{"formula": "SiO2 (amorphous, ordinary density, from bond switching)", "case": "reaction Si-O + NH3 → Si-NH2 + H-O of one molecule with one Si-O bond, for cleavage of one 1.63 Å bond selected for a low transition-state energy, where the attacked Si has 4 O neighbors and the departing O has 2 Si neighbors, with an Si–O–Si angle of 131°", "xc": "rev-vdW-DF2 on r2SCAN+rVV10 geometries", "remark": "the same calculation in r2SCAN+rVV10 missed its lab check on reaction energies; the glass is a bond-switching model", "ΔEr with respect to the isolated gas molecule and the empty glass host (exothermic if < 0) [eV]": -0.10}
{"formula": "the reaction SiH3CH2CHCH2* → SiH2CH2CHCH2* + H* on Ni/Si-terminated NiSi(111)", "xc": "RPBE//rev-vdW-DF2", "forward activation barrier from the adsorbed reactant [eV]": 0.40, "ETS − E(gas-phase reactant) [eV]": -0.33}
{"formula": "HfO2-on-GaAs heterostructure with (110) substrate orientation", "case": "Ga atom (bonded to 1 H at 1.56 Å and 3 As at 2.47 to 2.48 Å; 1.0 Å into the GaAs from the interface) in a stack", "xc": "HSE06 ΔSCF", "remark": "atoms' shifts narrowly missed their lab check; one small model of the interface", "ΔBE(Ga 2p) vs. the GaAs interior mean [eV]": -0.49}
{"formula": "rock-salt titanium carbide", "case": "r2SCAN-optimized geometry", "xc": "HSE06 hybrid DFT", "G/A (ballistic) across (001) [×10¹⁵ S/m²]": 0.298, "G/A (ballistic) across (110) [×10¹⁵ S/m²]": 0.315, "G/A (ballistic) across (111) [×10¹⁵ S/m²]": 0.329}
{"formula": "AlN", "sg": "P63mc", "case": "wurtzite structure, in tension along [2-1-13], other stresses relaxed", "xc": "r2SCAN meta-GGA", "ε_trans along [01-10] at ε_axial = +1% [%]": -0.2, "ε_trans along [01-10] at ε_axial = +2.5% [%]": -0.4, "ε_trans along [01-10] at ε_axial = +5% [%]": -0.8, "ε_trans along [01-10] at ε_axial = +7.5% [%]": -1.1, "ε_trans along [01-10] at ε_axial = +10% [%]": -1.3, "ε_trans along [01-10] at ε_axial = +12.5% [%]": -1.4}
{"formula": "substitutional Ti at a site 3.1 Å below the W(100) surface", "xc": "rev-vdW-DF2", "remark": "this method missed its lab check on pure metals", "ΔE_sub (Ti from Ti(s), W to W(s)) [eV]": -0.76, "seg. energy (ref. like site at depth 4.6 Å, negative favors this site) [eV]": -0.29}
{"formula": "reaction SnH2(NH2)(g) + e⁻ → SnH(NH2)⁻(g) + H(g)", "xc": "B2GP-PLYP-D3(BJ)//ωB97X-D3(BJ)", "remark": "not checked against measurements", "reaction threshold energy from thermochemistry at 0 K [eV]": 0.91}
{"formula": "tungsten mononitride", "sg": "No. 221", "case": "interstitial Ti atom", "xc": "optB86b-vdW on r2SCAN geometries", "remark": "not checked against measurements", "heat of solution of Ti from bulk titanium [eV]": -2.72}
{"formula": "surface decomposition of SiH2Cl* to SiHCl* + H* on the Si termination of TaSi2(10-12)", "xc": "RPBE//rev-vdW-DF2", "remark": "further bonds break past the saddle", "forward activation barrier from the adsorbed reactant [eV]": 0.05}
{"formula": "amorphous In-Ga-Zn-O (In:Ga:Zn = 5:1:3)", "case": "Zn atom (bonded to 5 O; to 4 O without the defect; 2.41 Å from the defect) at interstitial H (charge -1; as a hydroxyl; nearest metals Zn at 2.4 Å, In at 2.6 Å, In at 2.7 Å, In at 2.7 Å and In at 2.8 Å)", "xc": "r2SCAN meta-GGA", "remark": "not checked against measurements; a learned potential made the glass; it may ionize in a larger cell; metals trap two of the electrons, and in HSE06 such forms are almost never as stable as charge +1; without the cell's charged background, about 0.2 eV higher per unit of positive charge; with the core hole its sign may differ", "ΔEB(Zn 1s, initial state) with respect to the pristine-film Zn average [eV]": -0.06, "change in the atom's initial-state Zn 1s binding energy on introducing the defect [eV]": -0.47}
{"formula": "antipolar orthorhombic (Pbca) HfO2 with Al on 6.25% of the cation sites and compensating vacancies on 1.56% of the O sites, with the dopants filling adjacent cation planes in turn, normal to the polar phase's c axis", "case": "fully relaxed Hf30Al2O63 supercell", "xc": "HSE06 on r2SCAN+rVV10 geometries", "remark": "not checked against measurements", "calculated VBM–CBM gap (counting any defect levels) [eV]": 5.94}
{"formula": "Ru", "sg": "P63/mmc", "case": "interstitial Br, most stable site, Br next to 4 Ru, Br taken from HBr with release of H2", "xc": "PBEsol on rescaled r2SCAN geometries", "remark": "not checked against measurements; the small cell strains the interstitial, raising its energy", "solution energy without ZPE correction [eV]": 9.90, "heat of solution with the ZPE correction calculated in r2SCAN [eV]": 9.94}
{"formula": "gas-phase dissociative ionization e⁻ + GaMe2(iPr) → GaMe(iPr) + CH3⁺ + 2 e⁻", "xc": "CCSD(T)//ωB97X-D3(BJ)", "remark": "not checked against measurements", "reaction threshold energy from thermochemistry at 0 K [eV]": 13.04}
{"formula": "bare Si(100), with buckled dimers (p(2×2))", "case": "N atom (bonded to 3 Si, and to Si of the surface) of intact adsorbed trisilylamine, coverage 0.85 per nm²", "xc": "r2SCAN ΔSCF on r2SCAN+rVV10 geometries", "remark": "its lab check passed, but had no case like this; at best metastable, as a reacted form is lower", "N 1s core-electron binding energy (CEBE) from the adsorbate-free substrate's vacuum level on a scale anchored to one measured line [eV]": 404.20}
{"formula": "amorphous phase of Hf2Si2O5N2", "case": "reaction Si-N + H2O → Si-OH + H-N of one molecule with one Si-N bond, at one 1.78 Å bond picked for a low transition state and for a low product, with the attacked Si bonded to 3 O and 1 N, and the leaving N to 3 Si at angles of 116° and 120° to the bond", "xc": "transition-state theory on r2SCAN+rVV10", "remark": "not checked against measurements; a learned potential made the glass; rough, as the saddle's unstable mode wasn't resolved; no tunnelling or back reaction", "common logarithm of the preexponential factor A in s⁻¹ (T = 25 °C, zero-point contribution included)": 13.9, "common logarithm of the preexponential factor A in s⁻¹ (T = 400 °C, zero-point contribution included)": 13.3, "common logarithm of the preexponential factor A in s⁻¹ (T = 900 °C, zero-point contribution included)": 13.2}
{"formula": "the aqueous equilibrium [Cu(NO3)(H2O)3] + NO3⁻ ⇌ [Cu(NO3)2(H2O)2]⁻ + H2O", "case": "ligand, in any protonation state: nitrate", "xc": "DLPNO-CCSD(T)/CBS//B3LYP-D4 plus ωB97M-V/SMD solvation with no outer waters", "remark": "the same calculation in ωB97M-V/SMD missed its lab check; the method's mean absolute error on like measurements is 9.5 log units", "common logarithm of the equilibrium binding constant at 25 °C": 0.1}
{"formula": "F_O defect in a-In-Ga-O (In/Ga = 1/2)", "case": "original O-site coordination: 1 Ga + 2 In at 1.82, 2.10 and 2.21 Å, respectively", "xc": "r2SCAN meta-GGA", "remark": "a learned potential made the glass; not checked against measurements; one site in one model; includes a lasting rearrangement of the glass", "(-/+) transition level below the conduction band [eV]": -0.59}
{"formula": "amorphous-phase AlOF", "case": "reaction Al* + F* + H2(g) → AlH* + HF(g) at a top Al atom (originally bonded to 4 F and 2 O), reconstructed surface, 1.39 nm² cell", "xc": "HSE06-D3(BJ)//r2SCAN+rVV10", "remark": "not checked against measurements; one site of one small amorphous model", "reaction energy of the ligand uptake step [eV]": 1.79}
{"formula": "gas-phase ion-pair formation e⁻ + SnCl2(NHMe2) → SnCl(NHMe2)⁺ + Cl⁻ + e⁻", "xc": "PBE0-D3(BJ)//ωB97X-D3(BJ)", "remark": "not checked against measurements", "reaction threshold energy from thermochemistry at 0 K [eV]": 6.62}
{"formula": "gas-phase dissociation AlCl(NMe2)2 → AlCl(NMe2) + NMe2", "xc": "ωB97M-V//ωB97X-D3(BJ)", "remark": "not checked against measurements", "ΔE_diss(0 K) [eV]": 3.98}
{"formula": "F-43m SiGe containing 8.7×10²⁰ cm⁻³ of Sb_Si defects (3.7% of Si sites)", "case": "ordered alloy, neutral dopants in a periodic supercell, undoped r2SCAN lattice parameters", "xc": "r2SCAN meta-GGA", "remark": "not checked against measurements", "difference in Fermi level depth in the conduction band (with SOC minus without, undoped host, rigid bands, equal electron count) [eV]": 0.000}
{"formula": "an O vacancy near the interface of HfO2/SiO2 on Si0.75Ge0.25(001) strained to Si", "case": "0.3 Å into the Si0.75Ge0.25 from interface 1, the upper (001) face of Si0.75Ge0.25 against SiO2, total charge 0, reaction: among the atoms of Si-Si + HCl, a step that breaks Si-Si and O-H and forms Si-H and Si-H", "xc": "r2SCAN meta-GGA", "remark": "one path at one site in one model; not checked against measurements", "ΔEIS vs. neutral site + HCl(g) [eV]": -1.04}
{"formula": "isolated slab with 8 metal-atom layers built from bulk ferroelectric Pca21 ZrO2 in the (101) orientation", "case": "polar axis along c, 1 O replaced by NH on each surface per 37 Å² cell", "xc": "one-shot HSE06 on r2SCAN+rVV10 orbitals and geometries", "remark": "not checked against measurements", "bulk energy of the parent phase with respect to monoclinic P21/c bulk [meV per cation]": 62.4}
{"formula": "aqueous Si-O scission with HF2⁻ as the etching species (Si(OH)3-OSi(OH)3 cluster for SiO2)", "case": "plus 4 explicit H2O, etchant conc. 1 M, proceeding associatively", "xc": "LC-ωPBE-D3(BJ)/SMD//B3LYP-D4", "remark": "this method missed its lab check", "ΔG‡ at 25 °C (maximum rise in G from the reactants or any prior minimum) [kJ mol⁻¹]": 44.6, "log10 of the pseudo-first-order Eyring rate constant per bond in s⁻¹ at 25 °C and 1 mol/L etchant": 5.0}
{"formula": "beta-silicon nitride", "sg": "No. 176", "case": "interstitial H atom, charge 0, spin 1/2, about C3h symmetry, nucleus: Si with 4 N at 1.73 to 1.74 Å, 3.96 Å from the atom with the most spin, mean of 6 alike", "xc": "r2SCAN on HSE06 geometries", "remark": "this charge is never the stable one", "spin density integrated over the atom's Voronoi cell [electrons]": 0.000}
{"formula": "cubic yttria", "case": "interstitial Cl atom", "xc": "DD-RSH-CAM", "remark": "the guest may have taken a host atom's site", "nearest-neighbour Cl–Y distance, charge state +1 [angstrom]": 2.53, "nearest-neighbour Cl–Y distance, charge state -1 [angstrom]": 2.53}
{"formula": "amorphous In-Ga-Zn oxide (In:Ga:Zn = 3:1:1)", "case": "Zn atom (bonded to 4 O; 3.64 Å from the defect) at an O vacancy holding one H (charge +1; as H on metal; the missing O was bonded to 2 In and 1 Zn; nearest metals In at 1.9 Å, In at 2.2 Å, Zn at 3.0 Å, Ga at 3.2 Å and In at 3.7 Å)", "xc": "HSE06 on r2SCAN geometries", "remark": "such values missed their lab check; a learned potential made the glass; includes a lasting rearrangement of the glass; the sign means little, as η is near 1", "electric quadrupole interaction constant C_Q(⁶⁷Zn) [MHz]": -21.5}
{"formula": "atomic F adsorbed on bare Rh(111)", "case": "coverage 1.01 per nm²", "xc": "r2SCAN+rVV10", "net charge of the adsorbed species by Bader partitioning [e]": -0.64, "adsorbate-induced work-function shift, Δφ [eV]": 0.16, "adsorbate magnetic moment, Hirshfeld spin analysis, magnitude [Bohr magnetons]": 0.00}
{"formula": "amorphous porous organosilicate (SiCOH) with a 2:3 molar ratio of methyl groups to silicon (Si27C18O45H54 structural model)", "case": "reaction Si-O + HCl → Si-Cl + H-O of one molecule with one Si-O bond, state: reactant complex, site: one bond picked for low ETS, r = 1.64 Å, attacked Si coordination: 3 O + 1 C, leaving O coordination: 2 Si at 133° to the bond", "xc": "r2SCAN+rVV10", "remark": "the glass is a bond-switching model", "Bader charge on the attacked Si atom [e]": 3.15, "partial charge (Bader) on the leaving O [e]": -1.63, "Bader charge of the molecule-derived Cl [e]": -0.40, "q_Bader(transferred H) [e]": 0.37}
{"formula": "3C-silicon carbide", "case": "Al on the C site", "xc": "r2SCAN with HSE06 band edges", "remark": "this method missed its lab check", "(0/+) donor level above the valence band [eV]": 1.49, "(0/+) donor level below the conduction band [eV]": 0.74, "(-/0) acceptor level above the valence band [eV]": 1.96, "(-/0) acceptor level below the conduction band [eV]": 0.27, "observed": "SiC (3C, F-43m): defect level above the valence band 0.277 eV (for Al, acceptor), defect level above the valence band 0.26 eV (for Al, 300 K, acceptor)"}
{"formula": "amorphous HfO2 film surface with an areal OH density of 6.7/nm²", "case": "reaction O-H* + Hf(OtBu)4 → O-Hf(OtBu)3* + tBuOH (Hf(OtBu)4 = tetrakis(tert-butoxo)hafnium) at a full inhibitor layer of bis(dimethylamino)dimethylsilane (bound by SiMe2(NMe2)2 + H* → SiC4H12N* + C2H7N; 1.7 per nm²), less one molecule per cell,, 10 Pa gas pressure, 1.19 nm² cell", "xc": "transition-state theory on HSE06-D3(BJ)//r2SCAN+rVV10", "remark": "not checked against measurements; crowded by its periodic images; one patch of a glass that a learned potential made; with estimated vibrations", "log10 of the net rate per site in s⁻¹ at 150 °C, ignoring competing reactions": 4.0, "log10 of the net rate per site in s⁻¹ at 250 °C, ignoring competing reactions": 3.6, "log10 of the net rate per site in s⁻¹ at 350 °C, ignoring competing reactions": 2.0}
{"formula": "Mg2Rh", "sg": "No. 139", "xc": "r2SCAN with spin–orbit coupling + Boltzmann transport", "remark": "the same calculation in r2SCAN missed its lab check", "λa at 295 K, electron mean free path from (ρλ)_a/ρph,a [nm]": 21.7, "c-axis electron mean free path at 295 K, ρλ/ρph [nm]": 21.9, "electron mean free path along [100], weighted by contribution to the current, at 295 K [nm]": 23.0, "λe along c (current-weighted, T = 295 K) [nm]": 23.0}